First-principles data

Q: What does r2SCAN meta-GGA give for a Zn atom (neighbours O at 1.87, 1.90 and 1.92 Å; nearest metal Ga at 3.15 Å; 2.96 Å from the defect) at an O vacancy (charge +2; the missing O was bonded to 1 In and 2 Zn; nearest metals Zn at 2.2 Å, In at 2.4 Å, Zn at 3.0 Å, Ga at 3.1 Å and Ga at 3.2 Å) in low-density amorphous InGaZnO4 (5.24 g/cm³) (remark: not checked against measurements; a learned potential made the glass; without the cell's charged background, about 0.2 eV higher per unit of positive charge; with the core hole its sign may differ)?
A: The Zn 1s XPS binding energy shift (initial-state approximation) referenced to the mean of all Zn sites in the defect-free film is 1.18 eV and the initial-state Zn 1s core-level shift (CLS) from the same atom's binding energy in the pristine structure is 1.38 eV.